1. zinc interstitial in amorphous SiOCN with 11% hydrogen, q = +1, EF = Eg/2 above the VBM, average of the lowest-energy sites of all cells: PBEsol on r2SCAN geometries (remark: not checked against measurements; the glass is a bond-switching model) heat of solution relative to bulk Zn 2.40 eV, solution energy relative to an isolated Zn atom 0.82 eV
2. hexagonal tantalum mononitride [P-62m], point defect Bi_N, chemical potentials bounded by the elemental phases or spontaneous vacancy formation, competing compounds not considered: optB86b-vdW on r2SCAN geometries (remark: not checked against measurements; may not be converged with the cell's size) defect formation energy of dissolved Bi, Ta-rich chemical potentials, bulk Bi reference 10.13 eV, defect formation energy of dissolved Bi, N-rich chemical potentials, bulk Bi reference 12.81 eV
3. cubic ruthenium monosilicide [Pm-3m], point defect Au_Ru: RPBE on r2SCAN geometries (remark: not checked against measurements; may not be converged with the cell's size) heat of solution of gold (references: bulk Au and bulk Ru) 3.49 eV
4. Ta2N [P-31m], Rh on Ta's site: r²SCAN (remark: not checked against measurements) heat of solution of rhodium (references: bulk Rh and bulk Ta) 2.15 eV
5. IrO2 [P42/mnm], interstitial Rh: PBEsol on r2SCAN geometries (remark: not checked against measurements) dissolution energy of Rh, referenced to bulk Rh 5.16 eV
6. orthorhombic dinickel silicide [Pnma], He bound to the Si vacancy, He coordinated by 10 Ni, vacancy formation energy included, He referenced to He gas and removed Si to elemental Si: PBEsol on rescaled r2SCAN geometries (remark: not checked against measurements) solution energy E_sol excluding zero-point energy 4.42 eV, solution energy with zero-point vibrational energy (ZPVE) evaluated at the r2SCAN level 4.51 eV
7. trigonal tungsten semicarbide [P-31m], point defect Cd_W: optB86b-vdW on r2SCAN geometries (remark: not checked against measurements) heat of solution of cadmium (references: bulk Cd and bulk W) 2.64 eV
8. amorphous phase of LaAlO3, one N2 molecule, most favorable site in one cell, center to nearest glass atom 1.9 Å before insertion, shortest contact after insertion 2.63 Å for N–O: r2SCAN+rVV10 (remark: not checked against measurements; a learned potential made the glass; bonds of the glass change) solution energy (relative to the free gas, negative if bound) 0.60 eV, zero-point correction to the dissolution energy 0.06 eV
9. hexagonal AlNTi2 [P63/mmc], point defect Re_Al: optB86b-vdW on r2SCAN geometries (remark: not checked against measurements) heat of solution of rhenium (references: bulk Re and bulk Al) 1.18 eV
10. hexagonal titanium silicocarbide [P63/mmc], point defect Li_Ti, most stable of the symmetry-inequivalent sites: optB86b-vdW on r2SCAN geometries (remark: not checked against measurements) heat of solution of lithium (references: bulk Li and bulk Ti) 3.03 eV
11. Ta5N6 [P6_3/mcm], substitutional silver impurity at the nitrogen site: RPBE on r2SCAN geometries (remark: not checked against measurements) heat of solution of silver (references: bulk Ag, N2) 4.61 eV
12. ZrC [Fm-3m], Ti on Zr's site, rich limits set by the pure elements or spontaneous vacancies, ignoring other compounds: PBEsol on r2SCAN geometries (remark: not checked against measurements) defect formation energy of dissolved Ti, Zr-rich chemical potentials, bulk Ti reference -0.32 eV, defect formation energy of dissolved Ti, C-rich chemical potentials, bulk Ti reference -1.29 eV
13. tetragonal moly disilicide [I4/mmm], P bound to the Si vacancy, P coordinated by 5 Mo and 9 Si, vacancy formation energy included, P from PH3 releasing H2, removed Si referenced to elemental Si: RPBE on rescaled r2SCAN geometries (remark: not checked against measurements; vacancy energies converge slowly with the cell's size in this crystal) solution energy E_sol excluding zero-point energy 0.46 eV, solution energy with zero-point vibrational energy (ZPVE) evaluated at the r2SCAN level 0.29 eV
14. silicon-rich hydrogenated amorphous silicon nitride (SiN:H) with 13% H (modelled as Si52N56H16), one triplet O2 molecule, at one cell's lowest site, centred 2.46 Å from the nearest atom of the undisturbed glass, closest contact O to H 2.47 Å: rev-vdW-DF2 on r2SCAN+rVV10 geometries (remark: not checked against measurements; the glass is a bond-switching model; the search can miss sites where the gas takes an electron or reacts) solution energy (relative to the free gas, negative if bound) -0.12 eV
15. amorphous phase of TiSi2O6, one Kr atom, most favorable site in one cell, center to nearest glass atom 3.05 Å before insertion, shortest contact after insertion 3.16 Å for Kr–O: r2SCAN+rVV10 (remark: not checked against measurements; a learned potential made the glass) solution energy (relative to the free gas, negative if bound) -0.28 eV, zero-point correction to the dissolution energy 0.01 eV
16. amorphous MgSiO3, one Ne atom, at one cell's lowest site, centred 2.62 Å from the nearest atom of the undisturbed glass, closest contact Ne to O 2.71 Å: PBE0-D3(BJ) on r2SCAN+rVV10 geometries (remark: not checked against measurements; a learned potential made the glass) solution energy (relative to the free gas, negative if bound) 0.11 eV
17. trigonal Al3Ni2 [P-3m1], point defect Cd_Ni: optB86b-vdW on r2SCAN geometries (remark: not checked against measurements) heat of solution of cadmium (references: bulk Cd and bulk Ni) 2.55 eV
18. cubic niobium metal [Im-3m], point defect Rh_Nb: RPBE on r2SCAN geometries (remark: not checked against measurements) dissolution energy of Rh, referenced to bulk Rh -1.26 eV
19. hexagonal molybdenum monophosphide [P-6m2], point defect Ga_P, chemical potentials bounded by the elemental phases or spontaneous vacancy formation, competing compounds not considered: PBEsol on r2SCAN geometries (remark: not checked against measurements) defect formation energy of dissolved Ga, Mo-rich chemical potentials, bulk Ga reference 0.07 eV, defect formation energy of dissolved Ga, P-rich chemical potentials, bulk Ga reference 1.59 eV
20. TaSi2 [P6222], In on Si's site: optB86b-vdW on r2SCAN geometries (remark: not checked against measurements) heat of solution of indium (references: bulk In and bulk Si) 1.86 eV
21. cubic AlMo3 [Pm-3n], point defect Ti_Al, chemical potentials bounded by the elemental phases or spontaneous vacancy formation, competing compounds not considered: PBEsol on r2SCAN geometries (remark: not checked against measurements) defect formation energy of dissolved Ti, Mo-rich chemical potentials, bulk Ti reference -0.13 eV, defect formation energy of dissolved Ti, Al-rich chemical potentials, bulk Ti reference 0.83 eV
22. tetragonal tungsten silicide [I4/mmm], point defect Rh_i: optB86b-vdW on r2SCAN geometries (remark: not checked against measurements; may not be converged with the cell's size) dissolution energy of Rh, referenced to bulk Rh 3.55 eV
23. cubic titanium monocarbide [Fm-3m], point defect Os_Ti: r²SCAN (remark: not checked against measurements) heat of solution of osmium (references: bulk Os and bulk Ti) 3.33 eV
24. cubic AlOs [Pm-3m], point defect Sb_Os: PBEsol on r2SCAN geometries (remark: not checked against measurements) heat of solution of antimony (references: bulk Sb and bulk Os) 1.59 eV
25. orthorhombic titanium monosilicide [Pnma], point defect Nb_Ti, chemical potentials bounded by the elemental phases or spontaneous vacancy formation, competing compounds not considered: PBEsol on r2SCAN geometries (remark: not checked against measurements) defect formation energy of dissolved Nb, Ti-rich chemical potentials, bulk Nb reference 0.29 eV, defect formation energy of dissolved Nb, Si-rich chemical potentials, bulk Nb reference -1.42 eV
26. cubic rhodium aluminide [Pm-3m], point defect Ca_Rh, chemical potentials bounded by the elemental phases or spontaneous vacancy formation, competing compounds not considered: optB86b-vdW on r2SCAN geometries (remark: not checked against measurements; may not be converged with the cell's size) defect formation energy of dissolved Ca, Rh-rich chemical potentials, bulk Ca reference 3.73 eV, defect formation energy of dissolved Ca, Al-rich chemical potentials, bulk Ca reference 1.99 eV
27. W2N [I41/amd], Cr on W's site: PBEsol on r2SCAN geometries (remark: not checked against measurements; the host's order may not be its lowest) heat of solution of chromium (references: bulk Cr and bulk W) -0.30 eV
28. orthorhombic titanium disilicide [Cmcm], point defect Nb_Ti: r²SCAN (remark: not checked against measurements) heat of solution of niobium (references: bulk Nb and bulk Ti) 0.39 eV
29. additional Ti atom in organosilicate glass (SiCOH) with a 25% fraction of CH2 bridging groups, for q = 0, averaged over cells with only the lowest-energy site of each counted: r²SCAN (remark: not checked against measurements; the glass is a bond-switching model) heat of solution relative to bulk Ti 2.03 eV, solution energy relative to an isolated Ti atom -2.62 eV
30. HfC [Fm-3m], Cl trapped at a vacancy of C, Cl next to 6 Hf, including the vacancy's formation, Cl taken from Cl2 gas, removed C referred to the pure element: RPBE on rescaled r2SCAN geometries (remark: not checked against measurements) solution energy E_sol excluding zero-point energy 0.94 eV, solution energy with zero-point vibrational energy (ZPVE) evaluated at the r2SCAN level 0.99 eV
31. hexagonal AlCTi2 [P63/mmc], He bound to the Al vacancy, He coordinated by 3 Ti, vacancy formation energy included, He referenced to He gas and removed Al to elemental Al: PBEsol on rescaled r2SCAN geometries (remark: not checked against measurements) solution energy E_sol excluding zero-point energy 3.60 eV, solution energy with zero-point vibrational energy (ZPVE) evaluated at the r2SCAN level 3.66 eV
32. TiTaN2 [I41/amd], Fe on Ti's site, an ordered alloy: r²SCAN (remark: not checked against measurements) heat of solution of iron (references: bulk Fe and bulk Ti) 3.12 eV